Simulation summary

Within PBEsol ΔSCF on r2SCAN+rVV10 geometries, an O atom (in C3H5O2; bonded to C, and to Si of the surface) of reacted EtCOOH (split into C3H5O2 (on Si) and H (on O)) on dried amorphous SiO2, with strained, exposed Si and 1.4 free OH per nm² (coverage 0.69 per nm²) (remark: its lab check passed, but had no case like this; one small patch, and a learned potential made the glass; the surface is metastable, as it has a lower form; other products may be lower) is found to have an O 1s binding energy (referenced to the vacuum level of the adsorbate-free surface, calibrated to one measured line) of 539.08 eV and an oxygen 1s core-electron binding energy shift (ΔCEBE) from the same level in the substrate of 0.90 eV.
Within PBEsol ΔSCF on r2SCAN+rVV10 geometries, a surface O atom (bonded to H and Hf, and to Si of the adsorbate; 2.0 Å below the adsorbate-free surface's top heavy atom; one of 2 alike) beside intact adsorbed SiF4 on amorphous HfO2 with 6.7 OH per nm² (coverage 0.84 per nm²) (remark: its lab check passed, but had no case like this; one small patch, and a learned potential made the glass) is found to have an O 1s binding energy (referenced to the vacuum level of the adsorbate-free surface, calibrated to one measured line) of 536.80 eV and an oxygen 1s core-electron binding energy shift (ΔCEBE) from the same level in the substrate of 2.28 eV.
Within RPBE ΔSCF on r2SCAN+rVV10 geometries, an O atom (bonded to 2 Si of the surface; one of 2 alike) of reacted O2 (split into 2 × O (on Si)) on adsorbate-free CoSi2(111) cut to expose an intact Si-Co-Si sandwich layer (adsorbate coverage of 0.91 per nm²) (remark: its lab check passed, but had no case like this; other products may be lower) is found to have a BE(O 1s) relative to the Fermi edge with single-line experimental calibration of 530.18 eV.
An O atom (in C5O5W; bonded to C, and to Ru of the surface; O-C 1.25 Å, O-surface Ru 2.16 Å) of reacted W(CO)6 (split into C5O5W (on Ru) and CO (on Ru)) on pristine Ru(0001) (adsorbate coverage of 0.99 per nm²) was studied in PBEsol ΔSCF on r2SCAN+rVV10 geometries (remark: its lab check passed, but had no case like this; other products may be lower), where its BE(O 1s) relative to the Fermi edge with single-line experimental calibration equals 530.77 eV.
An O atom (bonded to C, and to Ti of the surface) of intact adsorbed MeCHO on bare TiN(100) surface (adsorbate coverage of 0.86 per nm²) was studied in RPBE ΔSCF on r2SCAN+rVV10 geometries (remark: its lab check passed, but had no case like this), where its BE(O 1s) relative to the Fermi edge with single-line experimental calibration equals 530.48 eV.
A surface O atom (bonded to 2 H and 2 Al; donating 2 H bonds to O; level with the adsorbate-free surface's top heavy atom) beside intact adsorbed CF3COOH on surface-hydroxylated (0001) α-Al2O3 (areal density of bridging OH = 15.3 nm⁻²) (adsorbate coverage of 0.73 per nm²) was studied in r2SCAN ΔSCF on r2SCAN+rVV10 geometries (remark: its lab check passed, but had no case like this; partly dissociated, with a bond stretched by over 18%), where its O 1s binding energy (referenced to the vacuum level of the adsorbate-free surface, calibrated to one measured line) equals 536.61 eV, its oxygen 1s core-electron binding energy shift (ΔCEBE) from the same level in the substrate equals 2.37 eV, its O 1s BE shift from the substrate line (initial-state part only) equals 1.71 eV and its final-state (screening) contribution to the O 1s binding energy shift from the substrate line equals 0.66 eV.
A surface O atom (bonded to Ga, and to Si of the adsorbate; 0.1 Å above the adsorbate-free surface's top heavy atom) beside the adsorbed product of the step O-H* + SiH3(NiPr2) → O-SiH3* + HNiPr2 on non-crystalline InGaZnO4 carrying 6.9 OH per nm² of surface (adsorbate coverage of 0.86 per nm²) was studied in r2SCAN ΔSCF on r2SCAN+rVV10 geometries (remark: its lab check passed, but had no case like this; one small patch, and a learned potential made the glass; the surface is metastable, as it has a lower form; the product may have lower forms), where its O 1s binding energy (referenced to the vacuum level of the adsorbate-free surface, calibrated to one measured line) equals 536.08 eV, its oxygen 1s core-electron binding energy shift (ΔCEBE) from the same level in the substrate equals 1.54 eV, its O 1s BE shift from the substrate line (initial-state part only) equals 0.25 eV and its final-state (screening) contribution to the O 1s binding energy shift from the substrate line equals 1.29 eV.